| Compound | System | Theory | Remark | ¹¹⁵In NMR quadrupolar coupling parameter C_Q [MHz] | Quadrupole asymmetry parameter η |
|---|---|---|---|---|---|
| amorphous-phase InGaZnO4 | In atom (bonded to 6 O at 2.07 to 2.28 Å), defect-free quenched configuration #6 | r²SCAN | such values missed their lab check, which had only other elements; a learned potential made the glass | 180 | 0.43 |